DFT results

[r2SCAN+rVV10] a-HfO2 slab with 6.7 surface OH per nm², reaction Si2H6 → SiH3* + SiH3*, supercell area of 1.19 nm² (remark: one patch of a glass that a learned potential made; other bonds change too): interatomic distance across the newly formed Si–O bond in the relaxed product = 1.63 angstrom, interatomic distance across the newly formed Si–Hf bond in the relaxed product = 2.89 angstrom